Task: estimate the optB88-vdW result for CoNi2Cu2Al5 [P4mm].
Answer: density of states within about 0.2 eV of the Fermi level 0.347 states/eV per atom, spin polarisation near the Fermi level -0.39 % and largest spin moment on one atom 0.434 μB

Task: estimate the AM05 result for Mn₂S₃ [R3̄c, no. 167].
Answer: density of states within about 0.2 eV of the Fermi level 0.576 states/eV per atom and largest spin moment on one atom 2.140 μB

Q: What does HSE06 give for PdNiGe₂ [P2₁/m, no. 11] (-3.6% strain along the [001] axis, no transverse cell relaxation)?
A: The density of states within about 0.2 eV of the Fermi level is 0.231 states/eV per atom, the energy relative to the unstrained cell is 12.59 meV/atom and the uniaxial stress, positive in tension is -7.893 GPa.

Task: estimate the r²SCAN result for Al₃N₂As [I4̄m2, no. 119] (-1.5% equibiaxial strain in (001)).
Answer: density of states within about 0.2 eV of the Fermi level 0.075 states/eV per atom, energy relative to the unstrained cell 2.929 meV/atom and mean in-plane stress, positive in tension -2.106 GPa

Task: estimate the HSE06 result for Sc4PtNi2Ga [R-3m].
Answer: density of states within about 0.2 eV of the Fermi level 0.494 states/eV per atom, shear modulus (Hill average) 47.31 GPa, Young's modulus (Hill average) 124.5 GPa, elastic constant C11 180.0 GPa, elastic constant C12 85.09 GPa and elastic constant C13 75.84 GPa

Q: What does PBEsol give for Sc₃Pd [Cmcm, no. 63] (in the unit cell of Sc₃Ni)?
A: The density of states within about 0.2 eV of the Fermi level is 1.473 states/eV per atom.

Task: estimate the WC result for InAuAs₂ [C2/m, no. 12].
Answer: density of states within about 0.2 eV of the Fermi level 0.248 states/eV per atom and mean Fermi velocity 8.835 10⁵ m/s

Task: estimate the r²SCAN result for RuAl₃ [P6₃/mmc, no. 194].
Answer: density of states within about 0.2 eV of the Fermi level 0.252 states/eV per atom